{"compound": "LaMnS3", "space_group": "Pnma", "method": "r²SCAN", "remark": "has imaginary modes; without LO-TO splitting", "highest phonon wavenumber at q = 0 (without LO–TO splitting) [1/cm]": 371}
{"compound": "GdNi2Sn2", "space_group": "P4/nmm", "method": "r²SCAN", "remark": "has imaginary modes; without LO-TO splitting", "highest phonon wavenumber at q = 0 (without LO–TO splitting) [1/cm]": 248}